DFT results

BiSb₃Te₆, 2D sheet | DFT-PBEsol (remark: doubtful: the k-points may have missed a band edge, or a crossing of bands) | ionization energy: 5.06 eV
SnS₂, 2D sheet, uniaxially strained by +1.6% along a shortest lattice vector | DFT-PBEsol | ionization energy: 6.77 eV
Sn₂TiSe₆, 2D sheet, ε_xx = +3%, other strain components zero, x ∥ shortest lattice vector | LAK | ionization energy: 6.21 eV
WMoSe4, sheet, -0.8% biaxial strain in its plane | optB86b-vdW | ionization energy: 5.37 eV
SnSSe, sheet | DFT-PBEsol | ionization energy: 6.13 eV
GaTe, 2D sheet, strained +2.4% along both in-plane axes | HSE06@PBE | ionization energy: 5.57 eV
PbS, sheet | rev-vdW-DF2 | ionization energy: 4.57 eV
Mo2SeS3, sheet, -1.2% uniaxial strain along a shortest lattice vector | DFT-PBE (remark: doubtful) | ionization energy: 5.54 eV
BiSbSe3, sheet | DFT (LDA) (remark: doubtful) | ionization energy: 5.68 eV
PTeAsSe2, sheet | rev-vdW-DF2 (remark: doubtful) | ionization energy: 4.83 eV
Sb₂Se₂Te, 2D sheet, strained +3% along both in-plane axes | HSE06@PBE | ionization energy: 5.91 eV
GaInSe₂, 2D sheet, uniaxially strained by +3.2% along a shortest lattice vector | DFT-r2SCAN (remark: doubtful) | ionization energy: 6.06 eV
CrI₃, 2D sheet | DFT-PBE | ionization energy: 5.64 eV
Ga₄TeSSe₂, 2D sheet | HSE06@PBE (remark: doubtful) | ionization energy: 5.93 eV
MoTe₂, 2D sheet | DFT-PBE | ionization energy: 4.90 eV
InNbS4, sheet | HSEsol | ionization energy: 6.64 eV
GeSb₂Se₄, 2D sheet, uniaxial strain of +1% in the sheet plane, transverse to the shortest primitive vector | HSEsol (remark: doubtful: the step to a band edge, which was taken from another method's bands, may not hold here) | ionization energy: 5.23 eV
AlCuTe₂, 2D sheet | HSEsol | ionization energy: 5.11 eV
GaBCO, 2D sheet | DFT-PBE (remark: doubtful) | ionization energy: 6.44 eV
WTe₂, 2D sheet | DFT-r2SCAN | ionization energy: 4.87 eV
GeS, sheet, on the lattice of GeSe | HSE06@PBE | ionization energy: 5.43 eV
GaS, 2D sheet, ε_yy = +1.5%, other strain components zero, y in-plane and ⊥ shortest lattice vector | HSE06@PBE | ionization energy: 6.75 eV
In2SeS, sheet | PBEsol+D3(BJ)-ATM+SOC (remark: doubtful) | ionization energy: 6.21 eV
BiSbSeTe₂, 2D sheet | rSCAN (remark: doubtful) | ionization energy: 5.25 eV
WMoS4, sheet, +3% uniaxial strain in its plane, at right angles to a shortest lattice vector, other dimensions held | HSE03 | ionization energy: 6.12 eV
SnGeS₂, 2D sheet, uniaxial strain of +1.5% in the sheet plane, transverse to the shortest primitive vector | DFT-r2SCAN | ionization energy: 4.97 eV
GaSe, 2D sheet | PBE0@PBE | ionization energy: 6.65 eV
Hf₂S₃Se, 2D sheet | DFT-HSE06 | ionization energy: 6.58 eV
CdGeI₆, 2D sheet, strained +1.6% along both in-plane axes | PBE+rVV10L | ionization energy: 6.13 eV
BiSb₅Se₉, 2D sheet | PBE+D3 | ionization energy: 5.50 eV
Bi₂S₃, 2D sheet | DFT (LDA) | ionization energy: 6.52 eV
MoWS₂Te₂, 2D sheet, strained +1% along both in-plane axes | vdW-DF-cx | ionization energy: 5.19 eV